Calculations on Al on the Si site at the coincidence interface between tetragonal WSi$_2$(110) and Ti-terminated TiN(111) (one solute atom per 0.71 nm², matched at 4:9 surface cells, rotated by 0.2°, TiN strained by 1.2% and 0.4%) with PBEsol (remark: not checked against measurements; an idealized interface, with no sites tried inside the TiN) yield a segregation energy from a substitutional site in bulk WSi2 (negative if bound) (most stable site) of 0.11 eV.

With r2SCAN, we obtain for P replacing Si at the coincidence heterointerface of the tetragonal polymorph of WSi$_2$, (110) face, and the Ta-terminated (0001) face of WC-prototype TaN (substituting on the most open Si site, one solute atom per 0.71 nm², matched at 4:9 surface cells, rotated by 0.2°, TaN strained by 3.1% and 2.3%) (remark: not checked against measurements; an idealized interface, with no sites tried inside the TaN) a segregation energy from a substitutional site in bulk WSi2 (negative if bound) of 0.06 eV.

Calculations on C11b WSi$_2$ with Sn substituted on W sites at the (112)[1$\bar{1}$0] symmetric tilt grain boundary (one solute atom per 0.82 nm²) with RPBE (remark: not checked against measurements) yield a segregation energy from a substitutional site in bulk WSi2 (negative if bound) (most stable site) of -2.44 eV.